First-principles data

transition-state theory on optB88-vdW//r²SCAN+rVV10 gives the reaction [C4H11O3Si]* + HfCp(NMe2)3 → NMe2* + [C4H11O3Si]Hf(C5H5)(NMe2)2* (HfCp(NMe2)3 = (cyclopentadienyl)tris(dimethylamido)hafnium) at a full inhibitor layer of butyltrihydroxysilane (bound by Si(nBu)(OH)3 → SiC4H11O3* + ½ H2; 5.4 per nm²) on bare Cu(111) (1.48 nm² cell, gas at 10 Pa) (remark: not checked against measurements; a surface atom is drawn up, over an unknown barrier; an inhibitor lifts off the surface, over an unknown barrier; from a constrained structure, not a true saddle; the reference layer relaxed to a lower form; with estimated vibrations) a log10 of the surface reaction rate constant relative to the adsorbed state, k in s⁻¹, T = 250 °C of -23.6.